HgRh2NiC in P4/mmm
functional: MACE-MPA-0 (machine-learned potential)
formation enthalpy: 0.1 eV/atom

AuGaSe2 in I-42d
functional: r2SCAN
lowest ω_opt(Γ) (< 0 if imaginary): -26.16 cm⁻¹

ZrV3B4 in Pmm2
functional: r2SCAN
electron-phonon mass enhancement parameter λ: 0.260
electron mean free path λ (300 K): 8.277 nm

InGaAl3P5 in R3m
functional: DD-RSH-CAM
calculated E_g: 1.9 eV

LiIrSe2 in P-3m1
functional: GAM
reciprocal of the direction-averaged inverse hole effective mass: 0.899 m0
Hill shear modulus: 31.28 GPa
VRH-averaged elastic modulus E: 78.72 GPa
elastic stiffness coefficient c11: 143.5 GPa
elastic stiffness coefficient c12: 41.22 GPa

TiRu6Rh in Fm-3m
functional: MS-B86bl
formation enthalpy: -0.1 eV/atom

SnGe2Pb2 in Cm
functional: HISS
DOS within ~0.2 eV of E_F: 0.084 states/eV per atom

CuZr2 in C2/m
functional: optB86b-vdW
calculated E_g: 0.0 eV
experiment: CuZr2 (I4/mmm): band gap 0 eV (a metal, no gap)

TaV3CN in Imm2
functional: r2SCAN
atomic volume: 12 Å^3/atom

Sr2LaRu3O9 in P-3m1
functional: r2SCAN
formation enthalpy: -2.1 eV/atom

Sr2AgMg in Amm2
functional: r2SCAN
density: 3.591 g/cm³
mean nearest-neighbor separation: 3.169 Å
a-axis lattice constant: 4.750 Å
lattice constant b: 4.802 Å
cell parameter along the c axis: 12.46 Å
mean distance between the magnesium site and the 2 closest atoms: 2.821 Å

YTaSb in P4/nmm
functional: HSE06
DOS within ~0.2 eV of E_F: 0.344 states/eV per atom

Pb3SnSeTe3 in P4/mmm
functional: HSEsol
remark: doubtful: the gap is so narrow that the bands may be crossed or inverted
calculated minimum direct energy gap: 0.024 eV

TaNbPt2S6Se2 in Cm
functional: GFN1-xTB (tight binding)
remark: doubtful: it relaxed to a cell whose proportions differ from the given one's by over 8%
atomic volume: 17 Å^3/atom

ordered GaTe0.25S0.75 in P3m1
functional: optB88-vdW
atomic volume: 25 Å^3/atom

SrGa2O4 in Fd-3m
functional: HISS
calculated E_g: 4.7 eV
experiment: SrGa2O4 (phase not stated): optical gap 4.7 eV (optical absorption)

NbTi2Ru in P4/mmm
functional: PBEsol
DOS within ~0.2 eV of E_F: 0.883 states/eV per atom
mean Fermi speed: 4.149 10⁵ m/s
Hill shear modulus: 68.09 GPa
VRH-averaged elastic modulus E: 181.0 GPa
elastic stiffness coefficient c11: 299.7 GPa
elastic stiffness coefficient c12: 147.0 GPa

Ag2ZnSnS3Se in P1
functional: r2SCAN
lowest ω_opt(Γ) (< 0 if imaginary): 25.56 cm⁻¹

Lu2O2Se in P-3m1
functional: r2SCAN
atomic volume: 16 Å^3/atom

La3As2Bi in P-3m1
functional: PBEsol
elastic stiffness coefficient c33: 96.00 GPa
elastic stiffness coefficient c44: 53.29 GPa
Voigt-Reuss-Hill Poisson ratio ν_VRH: 0.270
longitudinal wave velocity of the polycrystalline aggregate: 3.979 km/s
S-wave velocity of the polycrystalline material: 2.235 km/s
elastic Debye temperature θ_D: 236.8 K

BaMoO4 in I41/a, in the unit cell of PbMoO4
functional: HSE06
calculated E_g: 5.5 eV
experiment: unstrained BaMoO4 (scheelite, I41/a): optical gap 4.3 eV (powder, solid-state synthesis at 900 C, crystallite size 154 nm, UV-Vis absorption)

HfTiN2S in I4mm, (001) in-plane biaxial strain of +1%
functional: LDA
remark: without LO-TO splitting
maximum zone-center phonon frequency (no LO-TO splitting): 671 cm⁻¹

TeCl3 in Cm
functional: PET-MAD-S 1.6+D3(BJ) (machine-learned potential)
atomic volume: 30 Å^3/atom

CaBeSbH in P3m1
functional: PBEsol+D3(BJ)
reciprocal of the direction-averaged inverse hole effective mass: 0.531 m0